wurtzite Al0.67Sc0.33N with P on 2.08% of the anion sites, stress-free, one quasi-random Al32Sc16PN47 cell by DFT-HSE06 -> longitudinal sound speed along c at open circuit 8.85 km/s
wurtzite GaN with Be on 12.5% of the cation sites and Sn on 12.5% of the cation sites, stress-free, one quasi-random Ga36Be6Sn6N48 cell by DFT-r2SCAN (remark: not checked against measurements) -> longitudinal sound speed along c at open circuit 7.80 km/s
lutetium-doped wurtzite Al₀.₇₅Sc₀.₂₅N (2.08% of cation sites), fully relaxed, single Al₃₅Sc₁₂LuN₄₈ SQS by DFT-r2SCAN -> longitudinal sound speed along c at open circuit 9.05 km/s
(C, O)-codoped wurtzite Al₀.₆₇Sc₀.₃₃N (2.08% and 2.08% of anion sites, respectively), fully relaxed, single Al₃₂Sc₁₆CN₄₆O SQS by DFT-r2SCAN -> longitudinal sound speed along c at open circuit 8.83 km/s